formula	space group	system	functional	result	experiment
Mn3GaN	Pm-3m	+1.8% shear strain between [110] and [001]	DFT-PBE	density of electronic states g(E) within roughly 0.2 eV on either side of the Fermi level 0.716 states/eV per atom; spin polarisation near the Fermi level -29.66 %; highest spin magnetic moment among all atomic sites 1.038 μ_B; E(ε) − E(0) 1.251 meV atom⁻¹; σ_shear 2.069 GPa	unstrained Mn3GaN (cubic, Pm-3m): ordered moment 2.34 μB (for Mn, 4.2 K)
GaSbSeTe2	R3m	-	r²SCAN+rVV10	density of electronic states g(E) within roughly 0.2 eV on either side of the Fermi level 0.139 states/eV per atom	-
aluminum	I41/amd	-	DFT (LDA)	density of electronic states g(E) within roughly 0.2 eV on either side of the Fermi level 0.489 states/eV per atom; average electron speed at the Fermi level 13.81 10⁵ m/s	-
HgNi4Mn2Ge	R-3m	-	DFT (r2SCAN)	density of electronic states g(E) within roughly 0.2 eV on either side of the Fermi level 0.700 states/eV per atom; spin polarisation near the Fermi level -44.58 %; highest spin magnetic moment among all atomic sites 3.791 μ_B	-
AuAgSb	P4/nmm	on the lattice of AuCuSb	DFT-PBEsol	density of electronic states g(E) within roughly 0.2 eV on either side of the Fermi level 0.288 states/eV per atom	-
TcLiAgCl6	R3	-	r²SCAN+SOC	density of electronic states g(E) within roughly 0.2 eV on either side of the Fermi level 1.124 states/eV per atom	-
CdCa	Pm-3m	on the lattice of SrCd	DFT (LDA)	density of electronic states g(E) within roughly 0.2 eV on either side of the Fermi level 0.801 states/eV per atom; average electron speed at the Fermi level 6.158 10⁵ m/s	-
SnHfS4	Cmmm	-	r²SCAN+rVV10	density of electronic states g(E) within roughly 0.2 eV on either side of the Fermi level 0.040 states/eV per atom	-
ordered Ta0.75Nb0.25C	Cmmm	-3% uniaxial strain along [001]	DFT-PBEsol	density of electronic states g(E) within roughly 0.2 eV on either side of the Fermi level 0.330 states/eV per atom	-
Co3Ir	R-3m	-	DFT (r2SCAN)	density of electronic states g(E) within roughly 0.2 eV on either side of the Fermi level 0.893 states/eV per atom; average electron speed at the Fermi level 3.877 10⁵ m/s; spin polarisation near the Fermi level -66.86 %; highest spin magnetic moment among all atomic sites 2.070 μ_B	-
TaNb4C2N3	P-6m2	-	DFT-PBE	density of electronic states g(E) within roughly 0.2 eV on either side of the Fermi level 0.448 states/eV per atom	-
Pd2GeSi	Pmn21	-2% biaxial strain in the (010) plane	DFT-PBE	density of electronic states g(E) within roughly 0.2 eV on either side of the Fermi level 0.225 states/eV per atom	-
ordered Zr0.5Ti0.5C	P-6m2	-	DFT (LDA)	density of electronic states g(E) within roughly 0.2 eV on either side of the Fermi level 0.138 states/eV per atom	-
AgCu5AlSn	R3m	-	DFT (r2SCAN)	density of electronic states g(E) within roughly 0.2 eV on either side of the Fermi level 0.239 states/eV per atom	-
WC-type hafnium nitride	-	-	WC	density of electronic states g(E) within roughly 0.2 eV on either side of the Fermi level 0.754 states/eV per atom; average electron speed at the Fermi level 3.485 10⁵ m/s; modulus of rigidity (Hill average) 145.0 GPa; polycrystalline Young's modulus (Hill) 366.0 GPa; c11 474.9 GPa; c12 158.1 GPa	HfN (Fm-3m): Young's modulus 420 GPa (ceramic, 298 K, stoichiometric, porosity unknown); HfN (cubic, Fm-3m): shear modulus 202 GPa
NiPtGeSi	Pm	+2% biaxial strain in the (100) plane	DFT-PBEsol	density of electronic states g(E) within roughly 0.2 eV on either side of the Fermi level 0.296 states/eV per atom; E(ε) − E(0) 8.075 meV atom⁻¹; average in-plane normal stress (+ tensile, − compressive) 4.499 GPa	-